Computed values

## Ru [P63/mmc], one nitrogen atom captured by a single vacancy, N next to 3 Ru
r2SCAN+rVV10 on rescaled r2SCAN geometries results
remark: not checked against measurements
binding energy of interstitial N to the vacancy (positive if they attract, without zero-point energy): 1.30 eV
binding energy of interstitial N to the vacancy (positive if they attract, with zero-point energy from r2SCAN): 1.31 eV

## wurtzite-type Al0.75Sc0.25N(0001) capacitor with N-terminated ZrN(111) electrodes at zero bias, 8 cation planes thick, ordered alloy with zigzag chains of the rarer cation, rock-salt ZrN strained to fit the film, single domain
PBEsol with a finer k-mesh on r2SCAN+rVV10 geometries results
remark: the same calculation in HSE06 missed its lab check; an electrode reconstructed; an interface reacted
electron barrier (interface that the polarization points away from): 2.65 eV
electron barrier (interface that the polarization points toward): 2.15 eV
hole barrier (interface that the polarization points away from): 0.72 eV
hole barrier (interface that the polarization points toward): 1.22 eV

## Ge, substitutional N impurity neighboring a substitutional Si impurity, net spin 0 μB at charge +1 and 1 μB at charge 0
HISS results
remark: such barriers missed their lab check, and real ones can be far lower
classical capture barrier from the configuration-coordinate curves (hole capture at charge 0): 0.11 eV
Marcus capture barrier (hole capture at charge 0): 0.05 eV

## Na2Si2O5 in the amorphous state, reaction Na-O + H2O → Na-OH + H-O of one molecule with one Na-O bond, at one 2.48 Å bond picked for a low transition state, with the attacked Na bonded to 4 O, and the leaving O to 1 Si and 3 Na at angles of 96°, 120° and 121° to the bond
r2SCAN+rVV10 results
remark: this method missed its lab check on reaction energies; a learned potential made the glass; other bonds change too; the search is unsure in glasses with a metal; includes a lasting rearrangement of the glass
free energy of reaction (each gas at 1 bar, 25 °C): -0.29 eV
free energy of reaction (each gas at 1 bar, 400 °C): 0.31 eV
free energy of reaction (each gas at 1 bar, 900 °C): 1.06 eV

## isolated system of one neutral nitrogen atom and one neutral rubidium atom, lowest electronic state found, positive if the Rb end is positive
scalar-relativistic r2SCAN results
dipole moment (0.15 Å apart): 0.18 D
dipole moment (0.2 Å apart): 0.03 D
dipole moment (0.25 Å apart): -0.08 D
dipole moment (0.3 Å apart): -1.03 D
dipole moment (0.35 Å apart): -0.40 D
dipole moment (0.4 Å apart): -0.20 D

## dissociation of SiIOCH(CH2N(CH3)2)(CH3)* into dmap* and SiI* on the Si-terminated NiSi2(111) surface, dmap: 1-dimethylamino-2-propoxide
rev-vdW-DF2 results
remark: not checked against measurements
reaction energy (each species adsorbed separately): -0.35 eV

## perovskite SrTiO3:Y,Nb (1 Y_Ti + 1 Nb_Ti per 4 f.u.), lowest arrangement found, stress-free, space group P1
DFT (LDA) results
remark: not checked against measurements
computed band gap: 2.57 eV

## first transition state for Ga–P bond cleavage in Ga(OH)2(H2O)-PH2 (GaP cluster model) by HF in water, 3 further explicit waters, etchant at 1 mol/L, a path on which the metal first binds the new group; at this point: Ga-F forms, Ga-O breaks and 3 H transfers
B3LYP-D4/C-PCM results
Ga-P distance (bond to the leaving group): 2.340 Å
magnitude of the imaginary frequency: 52 cm-1
Ga-F distance (forming bond): 2.335 Å
angle between the forming bond and the bond to the leaving group: 85 degrees

## transition state of the first step of aqueous silicon–nitrogen bond cleavage by OH⁻ in the silicon nitride model compound Si(OH)2F–NHSiH3, 3 further explicit waters, etchant at 1 mol/L, associative path; at this point: Si-O forms and 2 H transfers
B3LYP-D4/C-PCM results
Si-N distance (bond to the leaving group): 1.722 Å
magnitude of the imaginary frequency: 138 cm-1
Si-O distance (forming bond): 2.213 Å
angle between the forming bond and the bond to the leaving group: 81 degrees

## a-InGaZnO4 model prepared by cooling at 3 K/ps, O atom (bonded to 2 Ga and 2 Zn; 2.79 Å from the defect) at an O vacancy holding one H (charge +1; as H on metal; the missing O was bonded to 2 In, 1 Ga and 1 Zn; nearest metals Ga at 1.6 Å, Zn at 2.0 Å, In at 2.2 Å, In at 2.6 Å and Zn at 3.3 Å)
HSE06 on r2SCAN geometries results
remark: such values missed their lab check; a learned potential made the glass
quadrupole coupling C_Q of ¹⁷O: 2.78 MHz

## polar o-HfO2 with 12.5% of the cations replaced by Dy and 3.12% of the O sites left vacant as compensation, stress-free, one quasi-random Hf28Dy4O62 cell
DFT-r2SCAN results
remark: not checked against measurements
lattice constant a: 5.266 Å
lattice constant b: 5.071 Å
lattice constant c: 5.126 Å

## SiCl4 adsorbed on Si-terminated TiSi2(111) (Strukturbericht C54)
detailed balance with unit sticking on rev-vdW-DF2 results
remark: this method missed its lab check on binding energies
log10 of the desorption rate constant in s⁻¹ (200 °C): 12.2
log10 of the desorption rate constant in s⁻¹ (300 °C): 12.7
log10 of the desorption rate constant in s⁻¹ (400 °C): 13.1

## α-quartz SiO2 [P3221], interstitial O, charge +1, spin 1/2, about C1 symmetry, nucleus: Si with 4 O at 1.60 to 1.64 Å, 3.92 Å from the atom with the most spin
DFT-HSE06 results
remark: the isotropic part lacks core polarization
isotropic ²⁹Si hyperfine coupling a: 0.55 MHz
axial ²⁹Si hyperfine coupling b (A∥ = a + 2b): -0.28 MHz

## bare β-Ga2O3 (010) surface, reacted acetylacetone (enol) (split into C5H7O2 (on Ga) and H (on O)), coverage 0.73 per nm²
r2SCAN on r2SCAN+rVV10 geometries results
remark: the surface is metastable, as it has a lower form; other products may be lower
shift of the vacuum level by the adsorbate (relative to the adsorbate-free surface): -1.35 eV

## monoclinic HfO2 [P21/c], Si at the Hf position neighboring an O interstitial, charge +1, spin 1/2, about C1 symmetry, nucleus: O with 1 O at 1.32 Å and 2 Hf at 2.20 to 2.53 Å, 1.32 Å from the atom with the most spin
DFT-HSE06 results
net p spin on the atom (in its PAW sphere): 0.277 electrons

## Pt [Fm-3m], S_Pt at the ISF on the (111) plane
DFT-r2SCAN results
remark: not checked against measurements; a lower structure may be missing; may be too low, as whole planes slid
segregation energy (on the site nearest the fault plane, negative if bound): -1.061 eV